Simulation summary

According to Boltzmann equation in the hybrid HSE06, Ti3CrCu3HoO12 (space group #148) (temperature: 300) (remark: without scattering by spins) has a κ_l,avg (HSE06, T = 300 K) of 3.43 W/m-K, a LTC in the most thermally resistive direction at room temperature from the phonon Boltzmann equation at the HSE06 level of 3.41 W/m-K and a κ_ph anisotropy ratio (max/min, 300 K, HSE06-BTE) of 1.01.
According to Boltzmann equation in the hybrid HSE06, Ba2CuMoO6 (space group Cmc21) (temperature: 300) (remark: without scattering by spins) has a κ_l,avg (HSE06, T = 300 K) of 1.62 W/m-K, a LTC in the most thermally resistive direction at room temperature from the phonon Boltzmann equation at the HSE06 level of 1.43 W/m-K and a κ_ph anisotropy ratio (max/min, 300 K, HSE06-BTE) of 1.23.
According to Boltzmann equation in the hybrid HSE06, Re2SiO6 (space group P-31m) (temperature: 300) has a κ_l,avg (HSE06, T = 300 K) of 64.8 W/m-K, a LTC in the most thermally resistive direction at room temperature from the phonon Boltzmann equation at the HSE06 level of 58.43 W/m-K, a κ_ph anisotropy ratio (max/min, 300 K, HSE06-BTE) of 1.16, a mean relative phonon linewidth at room temperature (BTE, HSE06) of 0.33 % and a ratio of coherences' conductivity κ_C to total lattice thermal conductivity at room temperature (Boltzmann equation, HSE06) of 0.27 %.
According to Boltzmann equation in the hybrid HSE06, wurtzite aluminum nitride (temperature: 300) has a κ_l,avg (HSE06, T = 300 K) of 333.0 W/m-K, a LTC in the most thermally resistive direction at room temperature from the phonon Boltzmann equation at the HSE06 level of 311.98 W/m-K, a κ_ph anisotropy ratio (max/min, 300 K, HSE06-BTE) of 1.10, a mean relative phonon linewidth at room temperature (BTE, HSE06) of 0.19 % and a ratio of coherences' conductivity κ_C to total lattice thermal conductivity at room temperature (Boltzmann equation, HSE06) of 0.03 %. Experimentally, it has a thermal conductivity of 260 W/(m K) (substrate ceramic).
At the Boltzmann equation in the hybrid HSE06 level, WMn2ZnN4 (space group #111) (temperature: 300) (remark: without scattering by spins) shows a κ_l,avg (HSE06, T = 300 K) of 33.0 W/m-K, a LTC in the most thermally resistive direction at room temperature from the phonon Boltzmann equation at the HSE06 level of 32.40 W/m-K and a κ_ph anisotropy ratio (max/min, 300 K, HSE06-BTE) of 1.03.
According to Boltzmann equation in the hybrid HSE06, CuAlSi2As4 (space group I-42m) (temperature: 300) has a κ_l,avg (HSE06, T = 300 K) of 28.7 W/m-K, a LTC in the most thermally resistive direction at room temperature from the phonon Boltzmann equation at the HSE06 level of 24.25 W/m-K, a κ_ph anisotropy ratio (max/min, 300 K, HSE06-BTE) of 1.28, a mean relative phonon linewidth at room temperature (BTE, HSE06) of 0.44 % and a ratio of coherences' conductivity κ_C to total lattice thermal conductivity at room temperature (Boltzmann equation, HSE06) of 0.38 %.
According to Boltzmann equation in the hybrid HSE06, Hf3YN5 (space group #63) (temperature: 300) has a κ_l,avg (HSE06, T = 300 K) of 14.35 W/m-K, a LTC in the most thermally resistive direction at room temperature from the phonon Boltzmann equation at the HSE06 level of 7.83 W/m-K, a κ_ph anisotropy ratio (max/min, 300 K, HSE06-BTE) of 2.84, an average frequency-normalised phonon broadening at room temperature at the HSE06 level of 1.3 % and a ratio of coherences' conductivity κ_C to total lattice thermal conductivity at room temperature (Boltzmann equation, HSE06) of 2.73 %.
According to Boltzmann equation in the hybrid HSE06, AuSbS2 (space group #15) (temperature: 300) (remark: relaxed again to a volume 11% larger than its try's) has a κ_l,avg (HSE06, T = 300 K) of 0.66 W/m-K, a LTC in the most thermally resistive direction at room temperature from the phonon Boltzmann equation at the HSE06 level of 0.43 W/m-K, a κ_ph anisotropy ratio (max/min, 300 K, HSE06-BTE) of 2.48, a mean relative phonon linewidth at room temperature (BTE, HSE06) of 2.30 % and a ratio of coherences' conductivity κ_C to total lattice thermal conductivity at room temperature (Boltzmann equation, HSE06) of 13.00 %.
At the Boltzmann equation in the hybrid HSE06 level, WLu2O6 (space group #13) (temperature: 300) shows a κ_l,avg (HSE06, T = 300 K) of 4.6 W/m-K, a LTC in the most thermally resistive direction at room temperature from the phonon Boltzmann equation at the HSE06 level of 3.67 W/m-K, a κ_ph anisotropy ratio (max/min, 300 K, HSE06-BTE) of 1.42, an average frequency-normalised phonon broadening at room temperature at the HSE06 level of 2.1 % and a ratio of coherences' conductivity κ_C to total lattice thermal conductivity at room temperature (Boltzmann equation, HSE06) of 10.74 %.
According to Boltzmann equation in the hybrid HSE06, yttrium lithium fluoride (space group #125) (temperature: 300) has a κ_l,avg (HSE06, T = 300 K) of 7.4 W/m-K, a LTC in the most thermally resistive direction at room temperature from the phonon Boltzmann equation at the HSE06 level of 4.45 W/m-K, a κ_ph anisotropy ratio (max/min, 300 K, HSE06-BTE) of 1.98, a mean relative phonon linewidth at room temperature (BTE, HSE06) of 2.70 % and a ratio of coherences' conductivity κ_C to total lattice thermal conductivity at room temperature (Boltzmann equation, HSE06) of 7.00 %. When LiYF4 (scheelite, I41/a) is measured, the thermal conductivity is 6 W/(m K) (300 K).
According to Boltzmann equation in the hybrid HSE06, CuK3O3 (space group #2) (temperature: 300) has a κ_l,avg (HSE06, T = 300 K) of 1.51 W/m-K, a LTC in the most thermally resistive direction at room temperature from the phonon Boltzmann equation at the HSE06 level of 1.02 W/m-K, a κ_ph anisotropy ratio (max/min, 300 K, HSE06-BTE) of 2.02, a mean relative phonon linewidth at room temperature (BTE, HSE06) of 4.74 % and a ratio of coherences' conductivity κ_C to total lattice thermal conductivity at room temperature (Boltzmann equation, HSE06) of 22.66 %.
At the Boltzmann equation in the hybrid HSE06 level, ordered LuI0.5Br2.5 (space group #5) (temperature: 300) shows a κ_l,avg (HSE06, T = 300 K) of 0.61 W/m-K, a LTC in the most thermally resistive direction at room temperature from the phonon Boltzmann equation at the HSE06 level of 0.57 W/m-K, a κ_ph anisotropy ratio (max/min, 300 K, HSE06-BTE) of 1.19, a mean relative phonon linewidth at room temperature (BTE, HSE06) of 3.18 % and a ratio of coherences' conductivity κ_C to total lattice thermal conductivity at room temperature (Boltzmann equation, HSE06) of 13.31 %.